Simulation summary

Calculations on Al3BN2P2 [Pm] with DFT-r2SCAN (remark: doubtful: the gap is so narrow that the bands may be inverted) yield an electron band mass of 0.27 m_e.
Calculations on KBaSeCl [P4/mmm] with rMS-RPBEl yield an electron band mass of 0.51 m_e.
Calculations on CaMg7O8 [P3m1] with DFT-PBEsol yield an electron band mass of 0.34 m_e.
With DFT-r2SCAN, we obtain for CaCu<sub>2</sub>SiS<sub>4</sub> [I-42m] (remark: doubtful) an electron band mass of 0.92 m_e.